DFT results

interface diffusion of Al along the Rh(111)‖3C-SiC(111) coincidence interface (Si-terminated 3C-SiC), matched at 4:3 surface cells, rotated by 30°, SiC strained by 0.7% and 0.7%; PBEsol (remark: the same calculation in r2SCAN missed its lab check; an idealized interface); migration energy of the substitutional aluminum–rhodium vacancy complex along [-101] 1.78 eV; migration energy of the substitutional aluminum–rhodium vacancy complex along [1-21] 1.78 eV